[binary-encounter-Bethe (BEB) theory on Hartree-Fock orbitals with an ωB97M-V threshold] gaseous Zn(OH), name: hydroxozinc (remark: not checked against measurements): total electron impact ionisation cross-section at 70 eV = 4.80 Å², total electron impact ionisation cross-section at 100 eV = 4.85 Å², total electron impact ionisation cross-section at 200 eV = 4.25 Å², total electron impact ionisation cross-section at 500 eV = 2.85 Å², total electron impact ionisation cross-section at 1000 eV = 1.86 Å²
[binary-encounter-Bethe (BEB) theory on Hartree-Fock orbitals with an ωB97M-V threshold] gaseous GaCl2(NC4H8), name: dichloro(pyrrolidino)gallium (remark: not checked against measurements): total electron impact ionisation cross-section at 70 eV = 20.0 Å², total electron impact ionisation cross-section at 100 eV = 19.6 Å², total electron impact ionisation cross-section at 200 eV = 15.8 Å², total electron impact ionisation cross-section at 500 eV = 9.43 Å², total electron impact ionisation cross-section at 1000 eV = 5.80 Å²
[binary-encounter-Bethe (BEB) theory on Hartree-Fock orbitals with an ωB97M-V threshold] gaseous NsBu2, name: di-sec-butylaminyl radical (remark: not checked against measurements): total electron impact ionisation cross-section at 70 eV = 22.6 Å², total electron impact ionisation cross-section at 100 eV = 22.1 Å², total electron impact ionisation cross-section at 200 eV = 17.7 Å², total electron impact ionisation cross-section at 500 eV = 10.4 Å², total electron impact ionisation cross-section at 1000 eV = 6.29 Å²
[binary-encounter-Bethe (BEB) theory on Hartree-Fock orbitals with an ωB97M-V threshold] gaseous AlCl(NMe2)2, name: chlorobis(dimethylamido)aluminium (remark: not checked against measurements): total electron impact ionisation cross-section at 70 eV = 20.9 Å², total electron impact ionisation cross-section at 100 eV = 20.4 Å², total electron impact ionisation cross-section at 200 eV = 16.1 Å², total electron impact ionisation cross-section at 500 eV = 9.37 Å², total electron impact ionisation cross-section at 1000 eV = 5.66 Å²
[binary-encounter-Bethe (BEB) theory on Hartree-Fock orbitals with an ωB97M-V threshold] gaseous InH2(OiPr), name: dihydrido(isopropoxo)indium (remark: not checked against measurements): total electron impact ionisation cross-section at 70 eV = 14.7 Å², total electron impact ionisation cross-section at 100 eV = 14.5 Å², total electron impact ionisation cross-section at 200 eV = 11.8 Å², total electron impact ionisation cross-section at 500 eV = 7.14 Å², total electron impact ionisation cross-section at 1000 eV = 4.39 Å²
[binary-encounter-Bethe (BEB) theory on Hartree-Fock orbitals with an ωB97M-V threshold] gaseous RuCl(NH2), name: amidochlororuthenium (remark: not checked against measurements; its ionization threshold is unsure; Hartree-Fock's electronic state may differ from DFT's): total electron impact ionisation cross-section at 70 eV = 10.8 Å², total electron impact ionisation cross-section at 100 eV = 10.6 Å², total electron impact ionisation cross-section at 200 eV = 8.48 Å², total electron impact ionisation cross-section at 500 eV = 5.04 Å², total electron impact ionisation cross-section at 1000 eV = 3.07 Å²
[binary-encounter-Bethe (BEB) theory on Hartree-Fock orbitals with an ωB97M-V threshold] gaseous MoMeF, name: fluoro(methyl)molybdenum (remark: not checked against measurements; Hartree-Fock's electronic state may differ from DFT's): total electron impact ionisation cross-section at 70 eV = 8.92 Å², total electron impact ionisation cross-section at 100 eV = 8.84 Å², total electron impact ionisation cross-section at 200 eV = 7.27 Å², total electron impact ionisation cross-section at 500 eV = 4.42 Å², total electron impact ionisation cross-section at 1000 eV = 2.72 Å²
[binary-encounter-Bethe (BEB) theory on Hartree-Fock orbitals with an ωB97M-V threshold] gaseous GeH3, name: germyl radical (remark: not checked against measurements): total electron impact ionisation cross-section at 70 eV = 4.96 Å², total electron impact ionisation cross-section at 100 eV = 4.52 Å², total electron impact ionisation cross-section at 200 eV = 3.26 Å², total electron impact ionisation cross-section at 500 eV = 1.77 Å², total electron impact ionisation cross-section at 1000 eV = 1.04 Å²
[binary-encounter-Bethe (BEB) theory on Hartree-Fock orbitals with an ωB97M-V threshold] gaseous tBuI, name: tert-butyl iodide (remark: not checked against measurements): total electron impact ionisation cross-section at 70 eV = 16.1 Å², total electron impact ionisation cross-section at 100 eV = 15.3 Å², total electron impact ionisation cross-section at 200 eV = 11.7 Å², total electron impact ionisation cross-section at 500 eV = 6.65 Å², total electron impact ionisation cross-section at 1000 eV = 3.98 Å²
[binary-encounter-Bethe (BEB) theory on Hartree-Fock orbitals with an ωB97M-V threshold] gaseous MgEt2, name: diethylmagnesium (remark: not checked against measurements): total electron impact ionisation cross-section at 70 eV = 15.0 Å², total electron impact ionisation cross-section at 100 eV = 14.3 Å², total electron impact ionisation cross-section at 200 eV = 10.9 Å², total electron impact ionisation cross-section at 500 eV = 6.22 Å², total electron impact ionisation cross-section at 1000 eV = 3.72 Å²
[binary-encounter-Bethe (BEB) theory on Hartree-Fock orbitals with an ωB97M-V threshold] gaseous AuI2, name: gold diiodide (remark: not checked against measurements; Hartree-Fock's electronic state may differ from DFT's): total electron impact ionisation cross-section at 70 eV = 14.9 Å², total electron impact ionisation cross-section at 100 eV = 14.0 Å², total electron impact ionisation cross-section at 200 eV = 10.7 Å², total electron impact ionisation cross-section at 500 eV = 6.17 Å², total electron impact ionisation cross-section at 1000 eV = 3.71 Å²
[binary-encounter-Bethe (BEB) theory on Hartree-Fock orbitals with an ωB97M-V threshold] gaseous SnH2(OMe), name: dihydrido(methoxo)tin (remark: not checked against measurements): total electron impact ionisation cross-section at 70 eV = 8.97 Å², total electron impact ionisation cross-section at 100 eV = 8.62 Å², total electron impact ionisation cross-section at 200 eV = 6.74 Å², total electron impact ionisation cross-section at 500 eV = 3.91 Å², total electron impact ionisation cross-section at 1000 eV = 2.36 Å²